Simulation summary

formula & case & theory & remark & apparent activation energy relative to the separated reactants [eV] & activation barrier from the adsorbed state [eV] \\
\hline
bare Ru(0001) & reaction [C5H14NSi]* + HfCp2Me2 → Me* + [C5H14NSi]Hf(C5H5)2Me* (HfCp2Me2 = bis(cyclopentadienyl)dimethylhafnium) at a full inhibitor layer of (dimethylamino)trimethylsilane (bound by SiMe3(NMe2) → SiC5H14N* + ½ H2; 1.9 per nm²), less one molecule per cell,, 1.57 nm² cell & rev-vdW-DF2//r2SCAN+rVV10 & not checked against measurements; from a constrained structure, not a true saddle & 1.27 & 2.41 \\